First-principles data

monoclinic U2NiGe2 (space group C2/m) by r²SCAN, for the best-conducting or the mean polarisation -> energy ħω_pl of the lowest plasma resonance (highest-conductivity or mean polarisation) 15.37 eV
monoclinic Zr3TiSn4O12 (space group Pm) by r²SCANh -> ε_inf 5.34, min. optical phonon freq. (Γ point) 57 cm^-1, wavenumber of the highest vibrational mode at the Brillouin zone center with TO–LO splitting 767 cm^-1
monoclinic AuGaTeS (space group Cc), temperature: 600, carriers: electrons, doping: 19 by AMSET, without screening, in r²SCAN with spin-orbit coupling -> electron mobility at 600 K (AMSET) 56 cm2/V·s, Seebeck coefficient calculated with AMSET at 600 K and an electron concentration of 10¹⁹ cm⁻³ -337 μV K⁻¹, AMSET power factor at 600 K and optimal electron doping 19.4 μW/(cm K²)
orthorhombic KGd2AgS4 (space group Cmcm) by Boltzmann equation in r²SCAN (remark: without scattering by spins) -> maximum-to-minimum directional phonon thermal conductivity ratio at 300 K from the r²SCAN functional 1.72, smallest principal value of the lattice thermal conductivity tensor at 300 K calculated with the r²SCAN functional 1.47 W/m·K, direction-averaged lattice contribution to the thermal conductivity at 300 K from Boltzmann transport theory at the r2SCAN level 1.84 W/m·K